B-doped wurtzite AlN with B on 12.5% of cation sites, cell relaxed to zero stress, single Al42B6N48 SQS, lowest-energy polarization inversion path found with no imposed uniformity, 48 f.u. | DFT (LDA) (remark: not checked against measurements) | ferroelectric switching barrier: 82.7 meV per formula unit
Mg-doped wurtzite ZnO with Mg on 50% of cation sites, ε = 0% (biaxial), (0001) film, Zn24Mg24O48 SQS supercell, collective wurtzite-to-wurtzite inversion via the layered-hexagonal geometry | r²SCAN+rVV10 (remark: not checked against measurements) | ferroelectric switching barrier: 170.8 meV per formula unit | energy difference between the reversed and initial states at fixed dopant positions: 0.0 meV per formula unit
Gd-doped polar orthorhombic Hf0.5Zr0.5O2 (Pca2₁) with Gd on 6.25% of cation sites and charge-compensating vacancies on 1.56% of O sites, (001) film, -2% biaxial strain, Hf15Zr15Gd2O63 SQS cell, homogeneous polarization switching with polar and spacer layers interchanged | DFT-PBEsol (remark: not checked against measurements) | ferroelectric switching barrier: 48.6 meV per formula unit | energy difference between the reversed and initial states at fixed dopant positions: 25.0 meV per formula unit | spontaneous polarization Ps (half the switched charge along c): 54.4 μC/cm2
wurtzite AlN with Sc on 50% of the cation sites, (0001) film at +2% biaxial strain, one quasi-random Al24Sc24N48 cell, lowest unconstrained path found for polarization reversal in 48 formula units | r²SCAN+rVV10 (remark: not checked against measurements) | ferroelectric switching barrier: 10.3 meV per formula unit
Be-doped polar orthorhombic HfO2 (Pca2₁) with Be on 9.38% of cation sites and charge-compensating vacancies on 4.69% of O sites, zero pressure, single Hf29Be3O61 SQS realization, uniform (no nucleation or domain walls) switching via Pbcm with through-plane O displacement past the cations | HSE06 on r²SCAN+rVV10 geometries (remark: not checked against measurements; the polar phase is strongly distorted; a more distorted form of the stress-free polar phase is lower; includes an atom's hop to another site) | ferroelectric switching barrier: 148.1 meV per formula unit
polar Pca2₁ phase of Hf0.5Zr0.5O2 with 6.25 cat.% Ti, (001) epitaxial film, 0% biaxial strain, alloy modeled by one Hf15Zr15Ti2O64 SQS, polarization reversal of 32 formula units along the lowest path found without constraints | r²SCAN+rVV10 (remark: not checked against measurements) | ferroelectric switching barrier: 33.5 meV per formula unit
Ca-substituted wurtzite Al0.67Sc0.33N, 12.5% on cation sites, with 4.17% of N sites vacant to compensate, cell relaxed to zero stress, single Al26Sc16Ca6N46 SQS, lowest-energy polarization inversion path found with no imposed uniformity, 48 f.u. | HSE06 on r²SCAN+rVV10 geometries (remark: not checked against measurements) | ferroelectric switching barrier: 32.7 meV per formula unit
wurtzite AlN with Mg on 12.5% of the cation sites and Hf on 12.5% of the cation sites, stress-free, one quasi-random Al36Mg6Hf6N48 cell, uniform polarization reversal through the layered hexagonal structure | DFT-PBEsol (remark: not checked against measurements) | ferroelectric switching barrier: 89.8 meV per formula unit | energy difference between the reversed and initial states at fixed dopant positions: -6.5 meV per formula unit | spontaneous polarization Ps (half the switched charge along c): 117.4 μC/cm2
polar orthorhombic (Pca21) Hf0.5Zr0.5O2 with Al on 6.25% of the cation sites and compensating vacancies on 1.56% of the O sites, (001) film at 0% biaxial strain, one quasi-random Hf15Zr15Al2O63 cell, uniform polarization reversal through the tetragonal structure | r²SCAN+rVV10 (remark: not checked against measurements; the tetragonal structure is distorted) | ferroelectric switching barrier: 49.1 meV per formula unit | energy difference between the reversed and initial states at fixed dopant positions: 38.3 meV per formula unit | spontaneous polarization Ps (half the switched charge along c): 43.3 μC/cm2
Ga-doped wurtzite Al0.67Sc0.33N with Ga on 16.7% of cation sites, (0001) epitaxial film, 0% biaxial strain, alloy modeled by one Al24Sc16Ga8N48 SQS, polarization reversal of 48 formula units along the lowest path found without constraints | DFT (LDA) (remark: not checked against measurements) | ferroelectric switching barrier: 70.7 meV per formula unit
Ga- and F-doped o-Hf0.5Zr0.5O2 (Pca2₁), Ga on 3.12% of cation sites and F on 1.56% of anion sites, stress-free, single Zr16Hf15GaO63F special quasirandom structure, collective polarization reversal through the nonpolar tetragonal intermediate | DFT-PBEsol (remark: not checked against measurements) | ferroelectric switching barrier: 50.5 meV per formula unit | energy difference between the reversed and initial states at fixed dopant positions: 10.6 meV per formula unit | spontaneous polarization Ps (half the switched charge along c): 51.1 μC/cm2
polar Pca2₁ phase of ZrO2 with 6.25 cat.% Ti, (001) epitaxial film, 0% biaxial strain, alloy modeled by one Zr30Ti2O64 SQS, polarization reversal of 32 formula units along the lowest path found without constraints | DFT-PBEsol (remark: not checked against measurements) | ferroelectric switching barrier: 29.4 meV per formula unit